Computed values

crystal	space group	case	method	result
HfCl4	P2/c	-	HSE	computed direct band gap 5.271 eV
MoMnB2	I41md, #109	-	GGA-PBE	atomic volume 9.5 Å3/atom
Sc2InB2N5	Immm, #71	P = 6 GPa	GGA-PBE	near-Fermi-level density of states (DOS, window half-width ≈ 0.2 eV) 0.114 states/eV per atom
KLaZr2O6	Pmm2	-	SevenNet-l3i5 (machine-learned potential)	VRH shear modulus G 58.89 GPa; E_Hill 153.8 GPa; ν_H 0.306; longitudinal sound velocity v_l (polycrystalline) 6.404 km/s; transverse wave speed c_T in a polycrystalline solid 3.388 km/s; Θ_D (elastic) 459.5 K